With transition-state theory on rev-vdW-DF2//r²SCAN+rVV10, we obtain for the reaction O-[C6H12BO2]* + MoCl5 → O-MoCl4* + [C6H12BO2]Cl at a full inhibitor layer of pinacolborane (bound by HBpin + H* → BC6H12O2* + H2; 2.8 per nm²), less one molecule per cell, on OH-terminated amorphous SiO<sub>2</sub> (4.1 OH nm⁻²) (lateral cell area 1.45 nm², under 10 Pa of gas) (remark: not checked against measurements; one patch of a glass that a learned potential made; the slab has a lower form; with estimated vibrations) a base-10 logarithm of the per-site net rate in s⁻¹ at 250 °C, assuming no competing reactions of -12.5, a base-10 logarithm of the per-site net rate in s⁻¹ at 400 °C, assuming no competing reactions of -9.9 and a base-10 logarithm of the per-site net rate in s⁻¹ at 550 °C, assuming no competing reactions of -8.2.